Computed values

crystal; symmetry; system; functional; remark; result
ZB gallium monoarsenide; -; N replacing As complexed with a Ga-on-As antisite defect, charge -1, Cs symmetry, atom: the defect's N, with 4 Ga as neighbours; r²SCAN; "a nearby empty level may soften the modes too much; the cell may be too small"; "on-site force constant (stiffest axis, with all other atoms held) 11.2 eV/Å²; on-site force constant (middle axis, with all other atoms held) 9.82 eV/Å²; on-site force constant (softest axis, with all other atoms held) 9.43 eV/Å²"
rhombohedral perovskite lanthanum aluminium oxide; -; interstitial H atom complexed with an interstitial H atom, charge +2, Ci symmetry, atom: one of the defect's two H, with 1 O and 2 La as neighbours; r²SCAN; -; "on-site force constant (stiffest axis, with all other atoms held) 40.7 eV/Å²; on-site force constant (middle axis, with all other atoms held) 4.75 eV/Å²; on-site force constant (softest axis, with all other atoms held) 1.85 eV/Å²; harmonic zero-point energy with H less that with D 90 meV"
α-aluminum(III) oxide; R-3c, rhombohedral; N replacing O complexed with N replacing O, charge +1, C1 symmetry, atom: one of the defect's two N, with 1 N and 3 Al as neighbours; r²SCAN; -; "on-site force constant (stiffest axis, with all other atoms held) 27.6 eV/Å²; on-site force constant (middle axis, with all other atoms held) 20.8 eV/Å²; on-site force constant (softest axis, with all other atoms held) 18.2 eV/Å²"
beta-Ga2O3; C2/m; Si on Ga's site next to a vacancy of Ga, charge -2, at a 4-fold site of Ga, Ci but nearly C2h symmetry, atom: the defect's Si, with 6 O as neighbours; r²SCAN; -; "on-site force constant (stiffest axis, with all other atoms held) 39.2 eV/Å²; on-site force constant (middle axis, with all other atoms held) 21.2 eV/Å²; on-site force constant (softest axis, with all other atoms held) 16.2 eV/Å²"